Sn$_3$Y$_2$Sb (I4$_1$/amd), neutral interstitial Ne atom ($\mathrm{Ne_{i}}$), 24-atom cell by DFT (r2SCAN) → largest host-atom relaxation distance 1.376 Å
Sn$_2$TaSSe$_5$ (Cm), neutral interstitial Li atom ($\mathrm{Li_{i}}$), 27-atom cell by r2SCAN+D3(BJ) → largest host-atom relaxation distance 0.188 Å
CuRu$_6$Ta$_5$ (Immm), neutral interstitial H atom ($\mathrm{H_{i}}$), 24-atom cell by DFT (r2SCAN) → largest host-atom relaxation distance 0.246 Å
Sc4N2Se3 (C2/m), neutral Sc interstitial, 27-atom cell by DFT (r2SCAN) → largest host-atom relaxation distance 0.339 Å
TiNaCs$_2$F$_6$ (Fm$\bar{3}$m), neutral missing F atom (VF), 30-atom cell by DFT-PBEsol → largest host-atom relaxation distance 0.105 Å
Ca2MnPt4Ga3 (P-4m2), neutral N interstitial, 30-atom cell by DFT (r2SCAN) → largest host-atom relaxation distance 0.107 Å
Bi$_2$Ba$_2$S$_5$ (C2/m), neutral interstitial H atom ($\mathrm{H_{i}}$), 36-atom cell by DFT (r2SCAN) → largest host-atom relaxation distance 0.184 Å
MgSnO2 (Aem2), neutral O interstitial, 32-atom cell by r2SCAN+D3(BJ) → largest host-atom relaxation distance 0.515 Å
CuIrCa$_2$N (P4/mmm), neutral missing Ca atom (VCa), 30-atom cell by DFT (r2SCAN) → largest host-atom relaxation distance 1.196 Å
CaNi3Si2 (P6/mmm), neutral N interstitial, 36-atom cell by DFT (r2SCAN) → largest host-atom relaxation distance 0.229 Å
Hf$_4$Se$_5$Te$_3$ (Pm), neutral interstitial H atom ($\mathrm{H_{i}}$), 24-atom cell by r2SCAN+D3(BJ) → largest host-atom relaxation distance 0.278 Å
NbPt8 (I4/mmm), neutral O interstitial, 27-atom cell by DFT (r2SCAN) → largest host-atom relaxation distance 0.292 Å
FeK$_2$C$_4$O$_4$ (Fddd), neutral interstitial C ($\mathrm{C_{i}}$), 44-atom cell by DFT (r2SCAN) → largest host-atom relaxation distance 0.609 Å
MnCuSeTe (Cm), neutral interstitial Se ($\mathrm{Se_{i}}$), 32-atom cell by DFT-PBEsol → largest host-atom relaxation distance 2.217 Å
tetragonal WBaO$_4$, neutral interstitial F atom ($\mathrm{F_{i}}$), 24-atom cell by DFT (r2SCAN) → largest host-atom relaxation distance 1.135 Å
CuPtW (P4/nmm), neutral interstitial H atom ($\mathrm{H_{i}}$), 54-atom cell by DFT (r2SCAN) → largest host-atom relaxation distance 0.065 Å
Zr$_2$S (P6$_3$/mmc), neutral interstitial Kr atom ($\mathrm{Kr_{i}}$), 24-atom cell by DFT (r2SCAN) → largest host-atom relaxation distance 0.256 Å
Na$_2$Te$_3$Mo$_3$O$_{16}$ (C2), neutral interstitial Li atom ($\mathrm{Li_{i}}$), 24-atom cell by DFT (r2SCAN) → largest host-atom relaxation distance 0.340 Å
Ni$_6$PtMn$_5$ (Pmmm), neutral interstitial O atom ($\mathrm{O_{i}}$), 24-atom cell by DFT-PBEsol → largest host-atom relaxation distance 0.215 Å
MgRh2Si (P4/mmm), neutral Rh-on-Mg antisite, 32-atom cell by DFT (r2SCAN) → largest host-atom relaxation distance 0.173 Å
ceria (CeO$_2$) (Fm$\bar{3}$m), neutral interstitial O ($\mathrm{O_{i}}$), 48-atom cell by DFT-PBEsol → largest host-atom relaxation distance 0.184 Å
Ga$_3$In$_4$Sb$_7$ (I$\bar{4}$m2), neutral interstitial Ga ($\mathrm{Ga_{i}}$), 28-atom cell by DFT (r2SCAN) → largest host-atom relaxation distance 0.179 Å
RbO$_4$Br (Pnma), neutral missing Br atom (VBr), 48-atom cell by hybrid DFT (HSE06) → largest host-atom relaxation distance 2.164 Å
Cd$_2$OS (P3m1), neutral missing Cd atom (VCd) (next to 1 O), 36-atom cell by DFT (r2SCAN) → largest host-atom relaxation distance 0.357 Å